{"compound": "third intermediate in the aqueous cleavage of the Ti-O bond of Ti(OH)3-OTi(OH)3 (a cluster model of TiO2) by HF2⁻ with NH4⁺", "system": "3 further explicit waters, etchant at 1 mol/L, its parts already together, a path on which the metal first binds the new group; at this point: with the bond whole and a new group other than water on the metal", "method": "ωB97M-V/SMD//B3LYP-D4", "Ti(central)–O(leaving) Wiberg index": 0.46, "intrinsic atomic orbital (IAO) charge on the Ti center [e]": 1.46, "leaving O atom charge (IAO) [e]": -0.83}
{"compound": "the first transition state in the aqueous cleavage of the Ti-O bond of TiF3-OSi(OH)3 (a cluster model of a silicate of Ti) by HF", "system": "3 further explicit waters, etchant at 1 mol/L, a path on which the metal first binds the new group; at this point: Ti-F forms and H transfer", "method": "ωB97M-V/SMD//B3LYP-D4", "Ti(central)–O(leaving) Wiberg index": 0.92, "intrinsic atomic orbital (IAO) charge on the Ti center [e]": 1.65, "leaving O atom charge (IAO) [e]": -0.88, "WBI of the forming Ti–F bond": 0.05}
{"compound": "TS3 structure on the Ti–O cleavage pathway of TiF3-OTi(OH)3 (a molecular model of TiO2) reacting with HF in water", "system": "3 further explicit waters, etchant at 1 mol/L, a path on which the metal first binds the new group; at this point: Ti-O breaks", "method": "ωB97M-V/SMD//B3LYP-D4", "Ti(central)–O(leaving) Wiberg index": 0.06, "intrinsic atomic orbital (IAO) charge on the Ti center [e]": 1.67, "leaving O atom charge (IAO) [e]": -0.77}